Calculated properties

Within HSE, Nb on Cd's site in zinc-blende CdTe (space group F-43m) (remark: spin-orbit coupling matters here, and is left out; less sure for a partly filled d or f shell; a charge may not be stable) is found to have a transition level above valence band (+2/+1) of 0.05 eV and a transition level below conduction band (+2/+1) of 1.53 eV.

Within HSE06 on r²SCAN+rVV10 geometries, In-substituted polar orthorhombic HfO2 with In on 6.25% of cation sites and 1.56% of the O sites vacant to compensate it (+2% biaxially strained (111) film, disorder represented by a single Hf30In2O63 SQS, concerted polarization flip, polar and spacer layers exchanging roles) (remark: another path to the same state is lower) is found to have a calculated band gap (at the transition state) of 5.03 eV.

An ordered monolayer of the alcohol C18H38O (R-OH → RO* + H*, R = octadecyl, H* on a surface anion) on unpassivated (110) face of rutile-structured TiO2 (molecular coverage 3.49 nm⁻², 2 per periodic cell) was studied in r²SCAN+rVV10 on rev-vdW-DF2 geometries (remark: not checked against measurements; sensitive to the slab's thickness; protons moved, so the layer isn't quite the equation's product), where its reaction energy per molecule (from the uncoated surface and the gas, negative if favourable) equals -2.79 eV.

An O atom (in C3H9O4Si; bonded to H and O; donating an H bond to O) of the adsorbed product of the step O-SiHMe(OEt)* + O3 → O-SiMe(OEt)(OOOH)* (earlier: SiHMe(OEt)2 binds at O-H and loses OEt as EtOH) on α-cristobalite SiO2(101) surface with 4.9 single silanol groups per nm² (surface coverage 0.61 nm⁻²) was studied in HSE06 ΔSCF on r²SCAN+rVV10 geometries (remark: not checked against measurements; the product may have lower forms; less sure, as electrons probably drifted into a level that the hole pulls down), where its core-level O 1s binding-energy shift (relative to O bonded to O in gaseous O3) equals -1.97 eV.

A Ti_Y center in bixbyite Y2O3 (at the Y site with 6 O neighbors (average distance 2.28 Å), spin moment 1 μB in the 0 charge state and 2 μB in the -1 charge state) was studied in HSE (remark: the host also self-traps holes; such values missed their lab check), where its emission width at 0 K (hole capture at charge -1) equals 0.63 eV.

Within BEEF-vdW on rev-vdW-DF2 geometries, an ordered monolayer of the phosphonic acid C12H27O3P (R-PO(OH)2 → RPO3H* + ½ H2, R = dodecyl) on bare Pd(111) (3.81 molecules per nm², 1 per cell) (remark: not checked against measurements; r2SCAN+rVV10's magnetism here may be an artefact) is found to have a reaction energy per molecule (from the uncoated surface and the gas, negative if favourable) of -1.20 eV and a work function of the uncoated surface of 5.47 eV.

the sublimation La2(C5H4Me)4(OiPr)2(s) → La2(C5H4Me)4(OiPr)2(g) (hypothetical P21/c molecular crystal with 2 formula units in the primitive cell, packing taken from the Y analog) was studied in r²SCAN+rVV10//rev-vdW-DF2 (remark: the same calculation in rev-vdW-DF2 missed its lab check on differences between like compounds), where its static sublimation energy (no vibrations) equals 176.1 kJ/mol and its sublimation enthalpy at 298 K (estimated as the static energy minus 2RT) equals 171.1 kJ/mol.

the reaction Ru(dmbd)(CO)3* → Ru(CO)3* + dmbd* on Ru(10-15) (dmbd: 2,3-dimethylbutadiene) was studied in r²SCAN+rVV10//rev-vdW-DF2 (remark: this method puts whole depositions too far uphill), where its reaction energy (each species adsorbed separately) equals -0.98 eV.

The band of the antisymmetric C-H stretch of CH3 bonded to Sn (6 modes per cell) at the reacting site before the step O-SnMe3* + H2O → O-SnMe2(OH)* + CH4 (earlier: SnMe4 binds at O-H and loses Me as CH4) on a-InGaZnO4 with 6.9 surface OH sites per nm² (1.2 nm² surface cell) was studied in GGA-PBEsol (remark: such values missed their lab check in r2SCAN+rVV10; one small patch, and a learned potential made the glass), where its harmonic wavenumber (intensity-weighted mean) equals 3059 cm-1.

The (F_O + Ca_Ga) complex in β-Ga2O3 (charge +1, spin 1/2, on the O site with 3 Ga at a mean 1.91 Å and the Ga site with 6 O at a mean 2.00 Å, about C1 symmetry, nucleus: F with 2 Ga at 1.90 to 2.18 Å and 1 Ca at 2.24 Å, part of the defect, 3.58 Å from the atom with the most spin) was studied in PBEsol on HSE06 geometries, where its net spin on the atom (in its Voronoi cell) equals 0.000 electrons.

One H2 molecule in a-CaMgSi2O6 (at rest in the deepest energy well of a single cell, centered 2.13 Å from the closest atom of the undisturbed matrix, with a closest contact of 2.17 Å between H and O) was studied in r²SCAN+rVV10 (remark: a learned potential made the glass; bonds of the glass change), where its harmonic wavenumber of the guest with the glass held still (highest mode) equals 4200 cm-1, its harmonic wavenumber of the guest with the glass held still (2nd highest mode) equals 760 cm-1, its harmonic wavenumber of the guest with the glass held still (3rd highest mode) equals 630 cm-1, its harmonic wavenumber of the guest with the glass held still (4th highest mode) equals 590 cm-1, its harmonic wavenumber of the guest with the glass held still (5th highest mode) equals 390 cm-1 and its harmonic wavenumber of the guest with the glass held still (6th highest mode) equals 280 cm-1.

Within r²SCAN, a Ga atom (bonded to 4 O; 2.95 Å from the defect) at an O vacancy (charge +2; the missing O was bonded to 2 Ga and 1 Zn; nearest metals Ga at 2.0 Å, Zn at 2.2 Å, Ga at 2.2 Å, Ga at 2.9 Å and Ga at 2.9 Å) in amorphous oxide with a metal composition of In:Ga:Zn = 1:3:2 (remark: not checked against measurements; a learned potential made the glass; without the cell's charged background, about 0.2 eV higher per unit of positive charge; with the core hole its sign may differ) is found to have an initial-state Ga 1s binding-energy shift (relative to its element's mean in the defect-free film) of 0.32 eV and an initial-state Ga 1s binding-energy shift (relative to the same atom without the defect) of 0.18 eV.

Within rev-vdW-DF2//r²SCAN+rVV10, the removal of one surface atom as SiCl4(g) on Cl/β-Si3N4(0001) (reconstructed, no other adsorbates, Cl coverage 12.0 nm⁻²) (1.50 nm² supercell) (remark: not checked against measurements; a rebuilt layer, which a real surface needn't reach; an upper bound) is found to have a removal energy (at the easiest site found, with any ligands taken from the surface) of 3.32 eV.

an additional cobalt atom in the amorphous GeSe matrix (q = 0, ensemble mean over amorphous models, lowest-energy site in each) was studied in r²SCAN (remark: not checked against measurements; a learned potential made the glass; an electronic state is unsure), where its solution energy (against bulk Co) equals -0.18 eV and its solution energy (against a free Co atom) equals -4.80 eV.

Within HISS, interstitial O near the interface of SiO2 on Si(001) (0.4 Å into the Si from interface 1, bonded to 2 Si at charge +2, bonded to 2 Si at charge -2) (remark: one site in one model; includes a wider rearrangement of the stack; its rebonding leaves an atom further out short of a bond; the defect moves or rebonds away from this site; the same calculation in HSE06 missed its lab check) is found to have an effective correlation energy U (charge -1) of -2.10 eV.

gaseous FeCpMe(CO) (name: carbonyl(cyclopentadienyl)(methyl)iron) was studied in binary-encounter-Bethe (BEB) theory on G0W0 levels//ωB97X-D3(BJ) (remark: not checked against measurements), where its total electron-impact ionization cross section at 8 eV equals 0.0265 Å², its total electron-impact ionization cross section at 10 eV equals 0.581 Å², its total electron-impact ionization cross section at 12 eV equals 1.60 Å², its total electron-impact ionization cross section at 15 eV equals 3.63 Å², its total electron-impact ionization cross section at 20 eV equals 7.98 Å² and its total electron-impact ionization cross section at 30 eV equals 14.7 Å².